Q: What does binary-encounter-Bethe (BEB) theory on Hartree-Fock orbitals with an ωB97M-V threshold give for gaseous GaMe (name: methylgallium) (remark: not checked against measurements)?
A: The total electron ionization cross section at 50 eV is 6.62 Å², the total electron ionization cross section at 70 eV is 6.76 Å², the total electron ionization cross section at 100 eV is 6.42 Å², the total electron ionization cross section at 200 eV is 5.05 Å², the total electron ionization cross section at 500 eV is 3.08 Å² and the total electron ionization cross section at 1000 eV is 1.93 Å².

Q: What does ωB97X-D3(BJ) give for gaseous WF5(OH)⁻ (doublet, anion of: pentafluoro(hydroxo)tungsten)?
A: The maximum Hirshfeld atomic spin population for F is 0.06 and the OH ligand Hirshfeld spin population is 0.05.

Q: What does r2SCAN on r2SCAN+rVV10 geometries give for a C atom (in C5H11O2; bonded to H, 2 O and C) of reacted tBuCOOH (turned into C5H11O2 (with H from the slab, on Si)) on hydrogen-passivated Si$_{0.5}$Ge$_{0.5}$(100)-2×1 surface (one H on each dimer atom) (coverage 0.82 per nm²) (remark: one random arrangement of the alloy; other products may be lower)?
A: The atoms-in-molecules (AIM) charge on C in the ground state is 1.05 e, the q$_{Bader}$(C) with the core hole (hole charge included) is -0.03 e and the adsorbate Bader electron gain in the core-hole state (overstates charge transfer) is 0.17.

Task: estimate the r2SCAN+rVV10 result for orthorhombic Pca2₁ HfO$_2$ ((011) film at -3% biaxial strain).
Answer: unit-cell volume per cation site 32.04 Å3, mean polar displacement of the anions from their fluorite sites 0.301 angstrom and mean in-plane stress (tensile positive) -12.9 GPa

Q: What does LC-ωPBE-D3(BJ)/SMD//B3LYP-D4 with no outer waters give for the aqueous conversion of [WO2(HPO4)(H2PO4)(OH)(H2O)]²⁻ (distorted octahedral, singlet, ligand bound by 2 phosphoryl O, protonated at phosphoryl O ×3) to [WO2(HPO4)2]²⁻ (octahedral, singlet, ligand bound by 4 phosphoryl O, protonated at phosphoryl O ×2) (balanced by liquid water; ligand, in any protonation state: phosphate) (remark: not checked against measurements)?
A: The standard-state Gibbs free energy change (25 °C) is 4.0 kJ/mol.

Q: What does harmonic transition-state theory on rev-vdW-DF2 give for the reaction CH* → C* + H* on Co/Si-terminated CoSi2(110) (remark: this method missed its lab check on barriers)?
A: The log10 of the forward rate constant in s⁻¹ at 200 °C is -4.4, the log10 of the forward rate constant in s⁻¹ at 300 °C is -1.3, the log10 of the forward rate constant in s⁻¹ at 400 °C is 0.9 and the common logarithm of the rate constant of the back reaction in s⁻¹ per site, at 300 °C and unit coverages is 5.9.

Task: estimate the optB88-vdW//r2SCAN+rVV10 result for the reaction O-H* + HfCp2Cl2 → O-Hf(C5H5)Cl2* + CpH (HfCp2Cl2 = dichlorobis(cyclopentadienyl)hafnium) at a full inhibitor layer of acetic acid (bound by AcOH + OH* → C2H3O2* + H2O; 3.4 per nm²) on amorphous SiO$_2$ with 4.1 OH/nm² (1.45 nm² cell) (remark: not checked against measurements; one patch of a glass that a learned potential made; the slab has a lower form).
Answer: reaction energy from the separated reactants to the separated products -0.42 eV

Q: What does harmonic transition-state theory on RPBE//rev-vdW-DF2 give for the surface reaction Ru(CH$_3$C(O)CHC(CH$_2$)O)_ads → Ru_ads + CH$_3$C(O)CHC(CH$_2$)O_ads on Ru(10$\bar{1}$5) (remark: no saddle, and the path may rise further)?
A: The log10 of the forward rate constant in s⁻¹ at 200 °C is 3.5, the log10 of the forward rate constant in s⁻¹ at 300 °C is 5.2, the log10 of the forward rate constant in s⁻¹ at 400 °C is 6.4 and the common logarithm of the rate constant of the back reaction in s⁻¹ per site, at 300 °C and unit coverages is 8.4.